Compound	Space group	Functional	Shear modulus [GPa]	Young's modulus [GPa]	observed
HgBeO₂	#2	r2SCAN+rVV10	30	79	-
Mg14MnIn	P-6m2	r2SCAN	26	65	-
La₂Zn₃Cl₁₂	#15	r2SCAN+rVV10	15	40	-
NaCu2Sn	R-3m	r2SCAN+rVV10	11	28	-
K2NiF4-type Ca2SiO4	I4/mmm	r2SCAN	112	276	Ca2SiO4 (phase not stated): Young's modulus = 140 GPa
Ag₂AuGe	#59	r2SCAN	16	47	-
CaSe	#194	r2SCAN	35	85	-
CsSr₃Nb₈O₁₆	#2	r2SCAN	54	143	-
LuTiO₃ perovskite	-	r2SCAN+U	75	199	-
RbTl₃Cr₂V₂Cl₁₀F₂	#1	r2SCAN	6	17	-
Nb₄Al₄Si₇C₁₄	#156	r2SCAN	177	423	-
K₂YHfAu₄	#123	PBEsol	21	54	-
CoSiN₂	#122	r2SCAN+rVV10	115	293	-
PdAl3	Cmcm	r2SCAN	35	95	-
Sc₃Hf₂TiC₄	#12	r2SCAN	83	204	-
BaRu₂Al₉	#191	r2SCAN	44	112	-
La₁₂ScPd₁₁AgSn₁₁	#38	r2SCAN	37	96	-
As2Se2S	C2/m	r2SCAN+rVV10	20	47	-
Li₈Hf₁₆N₂₁	#12	r2SCAN	155	371	-
PdO₂	#58	r2SCAN+rVV10	60	155	-
VNi20Sn2B6	Fm-3m	r2SCAN	85	226	-
ThSbSe	P4/nmm	r2SCAN	40	103	-
ordered BeGeAs₁.₅P₀.₅	#5	r2SCAN	61	147	-
V₅Re₄S	#63	r2SCAN	148	376	-